formula & space group & case & method & remark & result \\
\hline
CuGaPCl & I212121 & +2% biaxial strain in the (100) plane & PBEsol & - & lattice parameter along the a axis 5.406 Å; unit-cell parameter b 5.737 Å; c-axis lattice parameter 10.57 Å; theoretical density 4.047 g/cm³; ⟨dNN⟩ 2.302 Å; minimum distance from Cu to its nearest neighbors 2.203 Å \\
Al8C3Si3 & Cm & -2% biaxial strain in the (001) plane & PBE & - & average volume per atom 15.5 Å^3/atom \\
SbAlPAs & P3m1 & - & PBE & - & theoretical density 3.710 g/cm³; ⟨dNN⟩ 2.513 Å; lattice parameter along the a axis 3.914 Å; c-axis lattice parameter 8.593 Å; ⟨d⟩ from the Sb site to its 4 NNs 2.994 Å \\
FeCo₂Mn & P4mm, No. 99 & - & PBE & doubtful & density of states within about 0.2 eV of the Fermi energy 1.361 states/eV per atom; average electron speed at the Fermi level 2.496 10⁵ m/s; spin polarization near the Fermi level -20.63 %; maximum local spin moment 2.047 μB; direction-averaged Drude plasma frequency 5.256 eV; ab-plane unscreened plasma frequency 5.590 eV \\